First-principles data

CoF2 (Pnma, orthorhombic); r2SCAN+U shifted to the HSE06 gap; refractive index at 589 nm for light polarized along a 1.55; b-axis refractive index at 589 nm 1.56; refractive index n_c at 589 nm 1.51 [measured: CoF2 (P42/mnm): refractive index = 1.52 (at 589 nm, in the basal plane), refractive index = 1.547 (at 589 nm, along c)]
Zr6C5 (C2/c, monoclinic); r²SCAN; avg. Im ε_inter for λ from 800 to 2500 nm 21
BiMgIrO6 (P-31c, trigonal); r²SCAN; average Bader volume of Bi 14.2 Å³; average Bader volume of Mg 5.1 Å³; average Bader volume of Ir 10.7 Å³; average Bader volume of O 13.0 Å³
AlCl3 (R-3, rhombohedral); r2SCAN+rVV10; formation enthalpy -1.86 eV/atom [measured: AlCl3 (C2/m): formation enthalpy = -704 kJ/mol (298 K)]
ZrF4 (P42/m, tetragonal); r²SCAN; shear modulus μ 58.4 GPa; Young modulus 148 GPa; lateral contraction ratio ν 0.27; mass density 4.58 g/cm3; bulk modulus of elasticity 106 GPa; universal elastic anisotropy index 3.3 [measured: ZrF4 (C2/c): density = 4.5 g/cm³]
BaPtAgSb2 (P4/nmm, tetragonal); r2SCAN+rVV10; 450 nm reflectance 40 %; 550 nm reflectance 34 %; 633 nm reflectance 35 %; 650 nm reflectance 38 %
Rb2TlMn2Cl7 (I4/mmm, tetragonal); r2SCAN+U+rVV10; E_hull 8 meV/atom; mass density 3.75 g/cm3; ΔE_f with SOC -1.779 eV/atom
HfZr3 (Pmmn); r²SCAN; V/N 23.2 Å³ per atom
Zr3CoAl3Si2 (P-62m, hexagonal); r²SCAN; incompressibility 136 GPa
Mg4MnN4 (P-1, triclinic); HSE06; calculated min. direct gap 1.52 eV
Mg8PdGa2 (C2/m, monoclinic); r²SCAN; V/N 19.7 Å³ per atom
cotunnite-type CaH2 (Pnma); HSE06; calculated min. direct gap 4.87 eV; calculated band gap in the presence of spin-orbit coupling 4.06 eV
Ba2Ca(HPO4)2(H2PO4)2 (P21/c); r²SCAN; average Bader volume of Ba 24.4 Å³; average Bader volume of Ca 12.0 Å³; average Bader volume of H 1.3 Å³; average Bader volume of P 2.8 Å³; average Bader volume of O 16.3 Å³
Na3MnNp2Te6 (C2/m, monoclinic); r2SCAN+rVV10; n(Mn 3d) per atom summed over filled states 5.3; barycentre of the filled part of the Mn 3d band referenced to the Fermi energy -3.45 eV; n(Np 6d) per atom summed over filled states 2.2; n(Np 5f) per atom summed over filled states 4.1; barycentre of the filled part of the Np 5f band referenced to the Fermi energy -0.91 eV; n(Te 5s) per atom summed over filled states 1.7
Sr2Pt3Al4Ge (P-4m2); r²SCAN; calculated E_g 0.00 eV
Sc3RuRh2Al3 (P-62m, hexagonal); r²SCAN; 450 nm reflectance 49 %; 550 nm reflectance 53 %; 633 nm reflectance 41 %; 650 nm reflectance 41 %
Zr6IrAl2 (P-62m, hexagonal); r²SCAN; average Bader volume of Zr 18.2 Å³; average Bader volume of Ir 27.6 Å³; average Bader volume of Al 25.4 Å³
RbCuThSe3 (Cmcm); r2SCAN+rVV10; E_hull 0.0 meV/atom; cohesive energy 4.78 eV/atom; mass density 6.02 g/cm3; ΔE_f with SOC -1.538 eV/atom
C12H12CrO6 (R3); r2SCAN+rVV10; bulk/shear modulus ratio 2.01; longitudinal wave velocity 3.63 km/s; transverse sound velocity 1.99 km/s; average sound velocity 2.22 km/s; T_D 311 K; minimum lattice thermal conductivity 0.94 W m⁻¹ K⁻¹
K2GaAsI6 (R3, rhombohedral); r2SCAN+rVV10; E_hull 157 meV/atom; cohesive energy 2.46 eV/atom; mass density 4.20 g/cm3; ΔE_f with SOC -0.784 eV/atom
Cu6Zn2Sn (C2/m); r²SCAN; formation enthalpy 0.01 eV/atom
C15H12Br2O3 (P-1, triclinic); r2SCAN+rVV10; average electron effective mass 46.00 mₑ
NaPb2LaCl8 (P2/m, monoclinic); r2SCAN + SOC; VB spin splitting 0.00 meV; k-linear spin-splitting coefficient of the valence band 0.00 eV Å; spin-splitting energy ΔE (CB) 0.00 meV; conduction-band spin-splitting coefficient α 0.00 eV Å
MoSb2Se (P21/c, monoclinic); r²SCAN; n(Se 4p) per atom summed over filled states 4.2; barycentre of the filled part of the Se 4p band referenced to the Fermi energy -4.18 eV